Q: What does r2SCAN give for Ca3Mg2Au2P4 (P-3m1) (+2.4% shear strain between [0001] and [1-100])?
A: The mean distance to the nearest neighbour is 2.650 Å, the shortest distance from P to its first shell of neighbours is 2.449 Å and the longest distance from P to its first shell of neighbours is 3.050 Å.

Q: What does HSE06 give for GaAl₃SbAs₃ (P3m1) ((0001) plane strained biaxially by +2.4%, remaining dimensions unchanged)?
A: The mean distance to the nearest neighbour is 2.512 Å, the shortest distance from As to its first shell of neighbours is 2.486 Å and the longest distance from As to its first shell of neighbours is 2.544 Å.

Task: estimate the PBEsol result for UPdSb₂ (P4/nmm) ((001) plane strained biaxially by +3%, remaining dimensions unchanged).
Answer: mean distance to the nearest neighbour 2.963 Å, shortest distance from Sb to its first shell of neighbours 2.768 Å and longest distance from Sb to its first shell of neighbours 3.292 Å

Q: What does PBEsol give for FePtPd₃Ir₃ (Pmm2) (↑↑↓)?
A: The mean distance to the nearest neighbour is 2.670 Å.

Q: What does PBEsol give for Cs₂MnCl₅Br (I4mm) (↑↑↓)?
A: The mean distance to the nearest neighbour is 2.579 Å.

Q: What does r2SCAN give for Zr₂AuGa₃ (R3̄m) ((112̄0) plane strained biaxially by +2.4%, remaining dimensions unchanged)?
A: The mean distance to the nearest neighbour is 2.817 Å, the shortest distance from Zr to its first shell of neighbours is 3.111 Å and the longest distance from Zr to its first shell of neighbours is 3.342 Å.

Q: What does r2SCAN give for Y₂Fe₂In (Cmmm) ((010) plane strained biaxially by +1.6%, remaining dimensions unchanged)?
A: The mean distance to the nearest neighbour is 2.584 Å, the shortest distance from Fe to its first shell of neighbours is 2.115 Å and the longest distance from Fe to its first shell of neighbours is 2.115 Å.

Q: What does PBEsol give for MnNi2Al4 (R-3m) (on the lattice of MnPt2Al4)?
A: The mean distance to the nearest neighbour is 2.535 Å and the mean distance from the Ni site to its 11 nearest neighbours is 2.662 Å.